Crystal, Symmetry, Theory, Mean atomic volume [Å³/atom]
Y2ZrGeTe6, C2/m, r²SCAN+rVV10, 32.1